Q: What does DD-r2SCAN give for a vacancy of N in Si2N2O [Cmc21] (net spin 1 μB at charge 0 and 0 μB at charge -1) (remark: the same atoms are lower as another defect; such values missed their lab check)?
A: The photoluminescence linewidth at 0 K for recombination of a conduction-band electron with the defect in charge state 0 is 0.66 eV and the full width at half maximum of the emission band at 0 K for hole capture at charge -1 is 0.66 eV.

Q: What does HSE give for a Ta-for-Hf substitution in ferroelectric orthorhombic HfO2 (net spin moment: 1 μB for charge -2, 0 μB for charge -3, metastable defect configuration for charge -3) (remark: one charge is never the lowest (negative U); such values missed their lab check)?
A: The full width at half maximum of the emission band at 0 K for hole capture at charge -3 is 0.38 eV.

Q: What does DD-r2SCAN give for a pair made of the Ga vacancy and a B-for-Ga substitution in wurtzite GaN [P63mc] (spin-polarized, total moment 1 μB at charge state -2 and 0 μB at charge state -3) (remark: such values missed their lab check)?
A: The full width at half maximum of the emission band at 0 K for hole capture at charge -3 is 0.43 eV.

Task: estimate the HISS result for a vacancy of C in 4H-SiC [P63mc] (on the quasi-cubic site of C, net spin 1 μB at charge +1 and 0 μB at charge 0, in a metastable form at charge 0) (remark: a lower electronic state was found; such values missed their lab check).
Answer: photoluminescence linewidth at 0 K for recombination of a conduction-band electron with the defect in charge state +1 0.42 eV and full width at half maximum of the emission band at 0 K for hole capture at charge 0 0.47 eV

Q: What does HISS give for a P-for-Ga substitution in cubic GaAs (net spin moment: 1 μB for charge +1, 0 μB for charge 0, metastable defect configuration for charge 0) (remark: the same atoms are lower as another defect; such values missed their lab check)?
A: The photoluminescence linewidth at 0 K for recombination of a conduction-band electron with the defect in charge state +1 is 0.12 eV and the full width at half maximum of the emission band at 0 K for hole capture at charge 0 is 0.13 eV.

Q: What does HSE give for a Bi-for-Si substitution in beta-Si3N4 [P63/m] (net spin moment: 1 μB for charge 0, 0 μB for charge -1, metastable defect configuration for charge -1) (remark: one charge is never the lowest (negative U); such values missed their lab check)?
A: The photoluminescence linewidth at 0 K for recombination of a conduction-band electron with the defect in charge state 0 is 0.42 eV and the full width at half maximum of the emission band at 0 K for hole capture at charge -1 is 0.46 eV.

Q: What does HISS give for Mg on Si's site in diamond cubic Si [Fd-3m] (net spin 2 μB at charge 0 and 1 μB at charge -1) (remark: the spin is unsure; such values missed their lab check)?
A: The full width at half maximum of the emission band at 0 K for hole capture at charge -1 is 0.12 eV.

Q: What does HISS give for a S-for-O substitution in alpha-Al2O3 (net spin moment: 1 μB for charge +3, 0 μB for charge +2, metastable defect configuration for charge +3) (remark: one charge is never the lowest (negative U); such values missed their lab check)?
A: The photoluminescence linewidth at 0 K for recombination of a conduction-band electron with the defect in charge state +3 is 0.86 eV.

Task: estimate the DD-r2SCAN result for a Hg-for-Ga substitution in monoclinic Ga2O3 (Ga site surrounded by 6 O atoms averaging 2.00 Å away, m_tot(q = 0) = 1 μB, m_tot(q = -1) = 0 μB) (remark: such values missed their lab check).
Answer: photoluminescence linewidth at 0 K for recombination of a conduction-band electron with the defect in charge state 0 0.51 eV

Q: What does DD-r2SCAN give for an Ir-for-Si substitution in α-quartz SiO2 (spin-polarized, total moment 2 μB at charge state -3 and 1 μB at charge state -4) (remark: the spin is unsure; an unsure charge correction; such values missed their lab check)?
A: The full width at half maximum of the emission band at 0 K for hole capture at charge -4 is 0.59 eV.

Task: estimate the DD-r2SCAN result for a Zr-for-Al substitution in 2H-AlN (spin-polarized, total moment 0 μB at charge state +1 and 1 μB at charge state 0) (remark: such values missed their lab check).
Answer: full width at half maximum of the emission band at 0 K for hole capture at charge 0 0.52 eV

Task: estimate the DD-r2SCAN result for a Re-for-Zr substitution in monoclinic ZrO2 [P21/c] (spin-polarized, total moment 1 μB at charge state +2 and 2 μB at charge state +1) (remark: such values missed their lab check).
Answer: photoluminescence linewidth at 0 K for recombination of a conduction-band electron with the defect in charge state +2 0.57 eV

Task: estimate the HSE result for Fe on a lattice site in α-Ge (net spin moment: 2 μB for charge 0, 3 μB for charge -1, metastable defect configuration for charge -1) (remark: the spin is unsure; may be a broken-symmetry spin state; depends on the cell's size; such values missed their lab check).
Answer: photoluminescence linewidth at 0 K for recombination of a conduction-band electron with the defect in charge state 0 0.05 eV and full width at half maximum of the emission band at 0 K for hole capture at charge -1 0.03 eV